hydrogen interstitial close to the amorphous HfO2/amorphous In2O3 interface, 2.1 Å deep in the amorphous In2O3 measured from interface #2, number of bonds: 1 to O for charge +1 e, 1 to In for charge -1 e
functional: TASK
remark: one site in one model; one charge is only metastable; includes a wider rearrangement of the stack; not converged with the cell's size; its depth differs with its charge; the same calculation in HSE06 missed its lab check
ε(+1/-1) − E_VBM, a-In2O3: 3.33 eV